First-principles data

TaPd (space group #129) was studied in r2SCAN meta-GGA, where its crystallographic density D_x equals 14.56 g cm⁻³, its E_hull (compound itself excluded from the hull) equals -10 meV atom⁻¹, its E_coh equals 6.40 eV/atom and its D(E_F) equals 0.48 per eV per atom. Within r2SCAN+rVV10, Sc2MoO6 (space group #136) is found to have a shear elastic modulus of 88 GPa and an elastic modulus of 230 GPa. Within r2SCAN+rVV10, the (01-12) surface of Ca2ScO3 (space group P-3m1) is found to have a work function of 3.04 eV. Hf3Sn (space group #194) was studied in r2SCAN meta-GGA, where its total magnetic moment per atom equals 0.00 μB per atom.